Simulation summary

tetragonal Ca₂LaAu₂ (P4/mbm, tetragonal) by TM (remark: doubtful: it includes the strain energy of another functional's geometry) -> formation energy -0.51 eV per atom
triclinic Li₃Hg₂In₃Se₃S₅ (P1, triclinic) by HSE -> formation energy -0.85 eV per atom
hexagonal Ni₃Sn (P6₃/mmc, hexagonal) by HSE (remark: doubtful: it includes the strain energy of another functional's geometry) -> formation energy -0.15 eV per atom; vs measured: formation enthalpy = -99.6 kJ/mol (LT, 298 K, nominal composition Ni0.74Sn0.26, tin solution calorimetry)
orthorhombic Fe₂Pd₃Pt₃ (Fmmm, orthorhombic) by GGA-PBEsol (remark: not the ground state) -> formation energy -0.14 eV per atom
monoclinic Pb₃SnS₄ (C2/m, monoclinic) by HSE (remark: doubtful: it includes the strain energy of another functional's geometry) -> formation energy -0.49 eV per atom
tetragonal CoPt₄Ni (P4/mmm, tetragonal) by AM05 (remark: doubtful: it includes the strain energy of another functional's geometry) -> formation energy -0.07 eV per atom
rhombohedral LaFe₂Si (R-3m, rhombohedral) by optPBE-vdW (remark: doubtful: it includes the strain energy of another functional's geometry) -> formation energy -0.35 eV per atom
trigonal Pd₂NiSb₆ (P-31m, trigonal) by HSE (remark: doubtful: it includes the strain energy of another functional's geometry) -> formation energy -0.31 eV per atom